Computed values

At the LDA level, LiBiTiSnO6 (space group R3) (1 + 1 superlattice) (remark: doubtful: it includes the strain energy of another functional's geometry) shows an E_form of -2.30 eV atom⁻¹.
At the revTPSS level, ordered InAs₀.₂₅P₀.₂₅Sb₀.₅ (space group Pm, No. 6) (1/1 SL) (remark: doubtful: it includes the strain energy of another functional's geometry) shows an E_form of -0.06 eV atom⁻¹.
According to PBEsol, the gadolinium lanthanum oxide GdLaO₃ (space group P3m1, No. 156) has an E_form of -3.53 eV atom⁻¹.
At the PET-OMat-S+D3(BJ) (machine-learned potential) level, an ultrathin sheet of PtSSe shows an E_form of -0.27 eV atom⁻¹.
According to MACE-MPA-0 (machine-learned potential), the La-Lu-Sc compound La₆LuSc (space group Pmm2, No. 25) (2/2 SL) has an E_form of 0.05 eV atom⁻¹.
According to r²SCAN, Ni2Pd2SiGe3 (space group Pm) (2 + 2 superlattice) has an E_form of -0.37 eV atom⁻¹.
At the PBEsol level, the Cu-Ag-Pd-Sn compound CuAgPdSn (space group P2₁, No. 4) (2/2 SL) shows an E_form of -0.20 eV atom⁻¹.
According to MACE-MPA-0 (machine-learned potential), ordered SrPd₂AsSb₀.₅P₀.₅ (space group P4mm, No. 99) (2/2 SL) has an E_form of -0.77 eV atom⁻¹.
According to PBE, Ba₃NBi (space group P6₃/mmc, No. 194) has an E_form of -0.78 eV atom⁻¹.
According to MACE-MPA-0 (machine-learned potential), Mg₂CdAsP (space group P4̄m2, No. 115) (4/4 SL) has an E_form of -0.36 eV atom⁻¹.
According to PBE, the Fe-Co-Ni compound FeCoNi (space group Pmm2, No. 25) (1/1 SL) has an E_form of 0.02 eV atom⁻¹.
According to rVV10, SnPbSSe (space group Pm, No. 6) (2/2 SL) has an E_form of -0.58 eV atom⁻¹.
According to MS2, In₂GaP₂As (space group Imm2, No. 44) has an E_form of -0.28 eV atom⁻¹.
According to PBE, CoNi2Cu (space group P3m1) (remark: doubtful: it includes the strain energy of another functional's geometry) has an E_form of 0.07 eV atom⁻¹.
According to SevenNet-0+D3(BJ) (machine-learned potential), ordered Sc₀.₅Al₀.₂₅In₀.₂₅N (space group Pmma, No. 51) (2/2 SL) has an E_form of -1.28 eV atom⁻¹.
At the PBEsol level, the Y-Pt-Zn compound YPtZn (space group I4mm, No. 107) shows an E_form of -0.75 eV atom⁻¹.
At the LDA level, ordered HgSe₀.₅Te₀.₅ (space group P3m1, No. 156) (remark: doubtful: it includes the strain energy of another functional's geometry) shows an E_form of -0.12 eV atom⁻¹.
According to PBE, TiGaAl₂Sb₂As₂ (space group P4̄m2, No. 115) (2/2 SL) has an E_form of -0.21 eV atom⁻¹.
At the MACE-MPA-0 (machine-learned potential) level, the titanium tungsten carbide TiWC (space group P3m1, No. 156) shows an E_form of -0.49 eV atom⁻¹.
According to rVV10, ordered GeS₀.₅Te₀.₂₅Se₀.₂₅ (space group Pm, No. 6) (3/3 SL) has an E_form of -0.27 eV atom⁻¹.
At the BLYP level, ordered Mo₀.₅W₀.₅N (space group P3m1, No. 156) (2/2 SL) (remark: doubtful: it includes the strain energy of another functional's geometry) shows an E_form of -0.38 eV atom⁻¹.
According to PBEsol, HfBiZn (space group P4/mmm) (1 + 1 superlattice) has an E_form of 0.01 eV atom⁻¹.
At the r²SCAN level, the nickel palladium germanide NiPdGe₂ (space group P2₁/m, No. 11) (1/1 SL) (remark: doubtful: it includes the strain energy of another functional's geometry) shows an E_form of -0.33 eV atom⁻¹.
At the LDA level, zirconium carbosulfide MAX phase shows an E_form of -1.59 eV atom⁻¹.